Calculated properties

Crystal & System & Functional & Remark & Result \\
\hline
acid attack by aqueous H$_3$O⁺ on the silicon nitride model cluster SiF$_3$-N(SiH$_3$)$_2$ with hydrolysis of its Si–N bond & 3 further explicit waters, etchant at 1 mol/L, associative path & r2SCAN-D4/SMD//B3LYP-D4 & this method missed its lab check & G$_{rel}$ of the reactant complex (RC) at 25 °C, with the infinitely separated reactants set to zero 36.4 kJ mol⁻¹; Gibbs free energy change at 25 °C from the separated reactants to transition state 1 (Si-O bond-forming step) 58.1 kJ mol⁻¹; Gibbs free energy of the first intermediate (adduct) relative to the separated reactants at 25 °C 53.3 kJ mol⁻¹; relative Gibbs energy of the adduct INT2 (25 °C, separated reactants as zero) 53.7 kJ mol⁻¹; relative Gibbs energy of the third transition state (hydrogen transfer, 25 °C, separated reactants = 0) 58.8 kJ mol⁻¹; ΔG(INT3, adduct) vs. separated reactants at 25 °C 30.4 kJ mol⁻¹ \\
aqueous HO$_2$⁻ etch step that breaks the Si-O bond of the SiO$_2$ model cluster Si(OH)$_2$F-OSi(OH)$_3$ but not the etchant's O-O bond & 3 further explicit waters, etchant at 1 mol/L, associative path & PBE0-D3(BJ)/SMD//B3LYP-D4 & this method missed its lab check & G$_{rel}$ of the reactant complex (RC) at 25 °C, with the infinitely separated reactants set to zero -38.0 kJ mol⁻¹; Gibbs free energy change at 25 °C from the separated reactants to transition state 1 (Si-O bond-forming step) -3.8 kJ mol⁻¹; G$_{rel}$ of the intermediate (adduct, 25 °C, separated reactants as reference) -27.0 kJ mol⁻¹; G$_{rel}$(TS2) at 25 °C (Si–O bond rupture, isolated reactants = 0) 20.8 kJ mol⁻¹; G(product complex) − G(separated reactants) at 25 °C -18.3 kJ mol⁻¹ \\
aqueous cleavage of the Si-H bond of Si(OH)-H on an edge of a ten-atom cage cut from silicon and capped with H, as on a (100) face (a cluster model of silicon) by OH⁻ & 3 further explicit waters, etchant at 1 mol/L, associative path & ωB97M-V/C-PCM//B3LYP-D4 & this method missed its lab check & G$_{rel}$ of the reactant complex (RC) at 25 °C, with the infinitely separated reactants set to zero -20.8 kJ mol⁻¹; Gibbs free energy change at 25 °C from the separated reactants to transition state 1 (Si-O bond-forming step) 38.7 kJ mol⁻¹; G$_{rel}$ of the intermediate (adduct, 25 °C, separated reactants as reference) -2.2 kJ mol⁻¹; G$_{rel}$ of TS2 (Si-H scission, 2 H transfers, T = 25 °C, isolated reactants as zero) 34.1 kJ mol⁻¹; G(product complex) − G(separated reactants) at 25 °C -92.5 kJ mol⁻¹ \\
aqueous cleavage of the Si-O bond of Si(CH3)3-OSiH3 (a cluster model of a low-k organosilicate) by NH2OH (by its O) & 3 further explicit waters, etchant at 1 mol/L, associative path & r2SCAN-D4/SMD//B3LYP-D4 & this method missed its lab check & G$_{rel}$ of the reactant complex (RC) at 25 °C, with the infinitely separated reactants set to zero 27.5 kJ mol⁻¹; Gibbs free energy change at 25 °C from the separated reactants to transition state 1 (Si-O bond-forming step) 94.6 kJ mol⁻¹; G$_{rel}$ of the intermediate (adduct, 25 °C, separated reactants as reference) 85.3 kJ mol⁻¹; G$_{rel}$(TS2) at 25 °C (Si–O bond rupture, isolated reactants = 0) 107.9 kJ mol⁻¹; G(product complex) − G(separated reactants) at 25 °C 43.4 kJ mol⁻¹ \\